[HSE06 on r2SCAN geometries] amorphous InGaZnO₄ quenched at 270 K/ps, O atom (bonded to 3 In and 1 Zn; 2.56 Å from the defect) at an O vacancy holding one H (charge -1; as H on metal; the missing O was bonded to 2 In and 1 Ga; nearest metals Zn at 1.5 Å, In at 1.9 Å, Zn at 2.1 Å, Zn at 2.6 Å and Ga at 3.0 Å) (remark: such values missed their lab check; a learned potential made the glass; metals trap two of the electrons, and in HSE06 such forms are almost never as stable as charge +1; includes a lasting rearrangement of the glass): ¹⁷O quadrupole coupling constant (C_Q) = 1.49 MHz